[GGA-PBEsol] SiC (#44): bulk modulus = 191 GPa [lab value: SiC (β (cubic), F-43m): bulk modulus = 224 GPa]